According to r2SCAN, a Zn atom (neighbours O at 1.90, 1.90 and 1.91 Å; nearest metal Zn at 2.74 Å; 2.08 Å from the defect) at an O vacancy (charge +2; the missing O was bonded to 4 Zn; nearest metals Zn at 2.0 Å, Zn at 2.1 Å, Zn at 2.3 Å, Zn at 2.5 Å and Zn at 3.3 Å) in amorphous In-Zn-O with In:Zn = 1:5 (remark: not checked against measurements; a learned potential made the glass; includes a lasting rearrangement of the glass; without the cell's charged background, about 0.2 eV higher per unit of positive charge; with the core hole its sign may differ) has an initial-state Zn 1s core-level binding energy shift relative to the Zn average in the defect-free film of 1.12 eV and an initial-state Zn 1s core-level binding energy shift relative to the same atom in the defect-free structure of 1.16 eV.
At the binary-encounter-Bethe (BEB) theory on G0W0 levels//ωB97X-D3(BJ) level, gaseous Ni(C2H4) (name: (ethylene)nickel) (remark: not checked against measurements) shows an electron-impact total ionization cross section (TICS) at 8 eV of 0.290 Å², an electron-impact total ionization cross section (TICS) at 10 eV of 0.975 Å², an electron-impact total ionization cross section (TICS) at 12 eV of 1.75 Å², an electron-impact total ionization cross section (TICS) at 15 eV of 3.05 Å², an electron-impact total ionization cross section (TICS) at 20 eV of 5.23 Å² and an electron-impact total ionization cross section (TICS) at 30 eV of 8.28 Å².
According to r2SCAN+rVV10, the reaction Sn* + 4 F* + 2 HCOOH(g) → Sn vacancy + SnF2(HCOO)2(g) + 2 HF(g) at a top Sn atom (originally bonded to 6 F) on (001) facet of SnF4 (1.65 nm² surface cell) (remark: this method missed its lab check on which materials etch) has an overall ΔE per removed atom of 3.98 eV.
At the HSE06 level, Na-In co-doped wurtzite ZnO with 16.7% Na and 16.7% In on the cation sites (zero stress, one Zn32Na8In8O48 special quasirandom structure (SQS), single-domain) (remark: not checked against measurements) shows a piezoelectric constant e33 of 1.30 C/m², a piezoelectric constant e31 of -0.54 C/m², a piezoelectric constant e15 of -0.41 C/m² and an e31,f of -1.28 C/m².
According to r2SCAN+rVV10, the removal of one surface atom as GeCl(g) on Ge(100)-(2×1):H,OH (one OH and one H per dimer, every OH on the same side of the row) after substituting Cl for 0.8 OH per nm² (1.28 nm² surface cell) (remark: not checked against measurements; an upper bound) has a ΔE_removal at the most favorable site found, with any ligands drawn from the surface of 5.04 eV.
At the LAK on r2SCAN geometries level, a Ga atom (bonded to 6 O; to 5 O without the defect; 2.50 Å from the defect) at interstitial H (charge -1; as a hydroxyl; nearest metals In at 2.4 Å, Ga at 2.5 Å, Ga at 2.7 Å, In at 2.8 Å and In at 2.8 Å) in a-In–Ga–Zn–O with cation ratio In:Ga:Zn = 1:4:1 (remark: such values missed their lab check; a learned potential made the glass; metals trap two of the electrons, and in HSE06 such forms are almost never as stable as charge +1; includes a lasting rearrangement of the glass) shows a ⁷¹Ga quadrupolar coupling constant C_Q of 12.2 MHz.
According to r2SCAN, the Y_Hf–Sc_Hf complex in monoclinic hafnium oxide (P21/c, no. 14) (net charge 0 e) (remark: such values missed their lab check, which had only other elements) has an initial-state Hf 4f BE shift vs. pristine bulk (one atom, 3.9 Å from defect center) of -0.09 eV and an initial-state Hf 4f BE shift vs. pristine bulk (one atom, 4.4 Å from defect center) of -0.14 eV.
According to ωB97M-V/C-PCM//B3LYP-D4, the aqueous cleavage of the Si-Sb bond of Si(OH)3-SbH2 (a cluster model of antimony-doped silicon) by HF (3 extra explicit H2O, [etchant] = 1 M, associative pathway) (remark: this method missed its lab check; the change with temperature is unreliable) has a base-10 logarithm of the per-bond Eyring rate in s⁻¹ at 80 °C and an etchant concentration of 1 mol L⁻¹ of 1.5.
According to DD-r2SCAN, the P_Te defect in cadmium telluride (ground-state configuration in each charge state) (remark: not checked against measurements) has a diagonal component of the isotropic elastic dipole tensor, P11 = P22 = P33 (charge state -1, EF at VBM, positive for lattice expansion) of -6.1 eV.
According to r2SCAN+rVV10, rock-salt MgO:B with 2 B_Mg and 1 Mg vacancy in 16 formula units (lowest arrangement found, stress-free, space group Fmm2, pseudocubic axes a ≤ b ≤ c) (remark: not checked against measurements) has a lattice constant a of 4.115 Å, a b lattice parameter of 4.115 Å, a c lattice parameter of 4.324 Å, a volume per f.u. of 18.30 Å^3 and a largest absolute difference between a cell angle and 90° of 1.7 deg.
At the HSE06 level, Se on P's site next to interstitial H in zinc-blende InP (F-43m) (in its lowest form at each charge) (remark: the pair may not be bound) shows a lowest diagonal component of the elastic dipole tensor in its principal axes, for charge state +2 and a Fermi level at the valence band edge (positive if it swells the crystal) of 9.0 eV, an intermediate principal value of the elastic dipole tensor (positive = expansive) for charge state +2, Fermi level at the VBM of 9.8 eV and a largest principal value of the elastic dipole tensor in charge state +2 with the Fermi level at the VBM (positive for lattice expansion) of 12.4 eV.
According to r2SCAN molecular dynamics, a recoiling S atom in WS2 (2H polytype, bonded to 3 W, 150-atom cell at 0 K, at r2SCAN+rVV10's lattice) (remark: not checked against measurements; not every stronger kick left damage) has a minimum displacement threshold energy over 12 directions tested, for any lasting defect of 8.69 eV and an Ed,min for a Frenkel pair of any atom, not just the primary knock-on atom, over 12 directions tried of 8.69 eV.
According to optB86b-vdW on r2SCAN geometries, Fe on Si's site in WSi2 (I4/mmm) (remark: not checked against measurements; may not be converged with the cell's size) has a solution energy of Fe relative to bulk Fe and bulk Si of 1.70 eV.
At the PBEsol ΔSCF on r2SCAN+rVV10 geometries level, a C atom (in CF; bonded to F, and to O and Zr of the surface) of reacted CF2 (split into CF (on O and Zr) and F (on Zr)) on bare monoclinic-phase ZrO2 (-111) substrate (areal coverage of 0.75 per square nanometer) (remark: not checked against measurements; other products may be lower; less sure, as electrons probably drifted into a level that the hole pulls down) shows a C 1s XPS peak shift in binding energy, referenced to C with 2 bonded F neighbours in CF2 vapour of -4.81 eV.
According to r2SCAN, F migration by the interstitial mechanism in Os (P63/mmc) (at the highest saddle for diffusion in three dimensions, F next to 4 Os) has a lower F vibrational frequency ħω normal to the jump path in a rigid host lattice of 76 meV and an energy ħω of the higher of the two F modes transverse to the diffusion path (frozen lattice) of 84 meV.
At the PBEsol level, orthorhombic antipolar HfO2 (space group No. 61, Pbca) containing calcium on 6.25% of its cation sites and charge-balancing oxygen vacancies on 3.12% of its O sites (in-plane cell vectors of the polar phase's (001) plane scaled by -2% biaxial strain, own orientation of lowest energy, one special quasi-random Hf30Ca2O62 cell) (remark: not checked against measurements) shows a shortest pseudocubic lattice parameter of 4.921 Å, an intermediate pseudocubic lattice constant of 5.133 Å and a longest edge of the pseudocubic cell of 5.248 Å.